Computed values

HSE06 hybrid DFT run on β-HfMo2O8 (C2/c), +1% biaxial strain in the (001) plane finished: lowest optical phonon at the zone centre (negative if imaginary) = 66.02 cm⁻¹
BEEF-vdW run on tetragonal Sr₂Mo₄Si₃GeC₂ (I4mm, No. 107) finished: density of states within about 0.4 eV of the Fermi level = 0.491 states/eV per atom, energy of mixing from SrMo2Si2C and SrMo2Ge2C in the P4/mmm structure = -0.433 meV/atom
rSCAN run on rhombohedral InAl₃PSb₃ (R3m, No. 160) (remark: doubtful: it includes the strain energy of another functional's geometry) finished: energy of formation = -0.31 eV/atom
HSE06 hybrid DFT run on Li2SnSSe2 (Imm2) finished: lowest optical phonon at the zone centre (negative if imaginary) = 50.29 cm⁻¹
rigid-ion Morse (force field) run on tetragonal Sn₃GeO₈ (P4̄m2, No. 115) finished: volume = 12.5 Å³/atom
rSCAN run on monoclinic AgInTe₂O₈ (C2/m, No. 12), in the unit cell of AgInSe₂O₈ finished: calculated smallest direct gap = 0.592 eV
r2SCAN+D3(BJ)-ATM run on Sr2GaNbO6 (Fm-3m) finished: lowest optical phonon at the zone centre (negative if imaginary) = -97.15 cm⁻¹, mean electronic relative permittivity = 4.374, long-wavelength refractive index (mean over directions) = 2.091, birefringence (extraordinary less ordinary index) = 0.000
PET-MAD-S 1.6 (machine-learned potential) run on InGa2AlSb4 (Pmm2) finished: lowest optical phonon at the zone centre (negative if imaginary) = 42.48 cm⁻¹, mean lattice thermal conductivity at 300 K = 15.23 W/(m K), mean lattice thermal conductivity at 300 K with a single isotope of each element = 15.38 W/(m K)
Hartree-Fock run on orthorhombic ThTeF₂ (Pmmn, No. 59) finished: calculated band gap = 7.55 eV
r2SCAN+D3(BJ) run on trigonal TiAsPO₆F₂ (P3m1, No. 156) finished: highest zone-centre vibration of the computed cell = 1117 cm⁻¹
r2SCAN0 run on RbScSbH (P3m1) finished: calculated band gap = 3.33 eV
HSE06 hybrid DFT run on 4H hexagonal Ag, under uniaxial strain of -2.4% in the [112̄0] direction finished: lowest optical phonon at the zone centre (negative if imaginary) = 40.73 cm⁻¹